First-principles data

Within PBEsol ΔSCF on r2SCAN geometries, the cadmium–tellurium complex (Cd_Ga–Te_P) in 3C-gallium phosphide (charge 0, atom: Te with 3 Ga at 2.60 Å and 1 Cd at 2.78 Å, part of the defect) (remark: such values missed their lab check, which had only other elements; one k-point can split like atoms by about 0.3 eV) is found to have a Te 3d XPS chemical shift vs. Te on the P site (q = +1) of -0.54 eV.
The fluorine–vacancy complex (F_Te–V_Cd) in cubic cadmium telluride (charge -1, atom: Te with 3 Cd at 2.77 to 2.79 Å, 2.5 Å from the defect) was studied in HSE06 ΔSCF on r2SCAN geometries (remark: such values missed their lab check, which had only other elements), where its Te 3d core-level shift relative to the perfect crystal equals -0.77 eV.
Within r2SCAN ΔSCF, the tellurium–tellurium complex (Te_Si–Te_Si) in diamond cubic silicon (space group Fd-3m) (charge +2, atom: Te with 3 Si at 2.58 Å, part of the defect) (remark: such values missed their lab check, which had only other elements; one k-point can split like atoms by about 0.3 eV) is found to have a Te 3d XPS chemical shift vs. Te on the Si site (q = +2) of -0.79 eV, an initial-state component of the Te 3d XPS chemical shift, referenced to tellurium substituting for silicon in the +2 charge state of -0.90 eV and a final-state screening term in ΔEB(Te 3d) relative to Te_Si(q = +2) of 0.11 eV.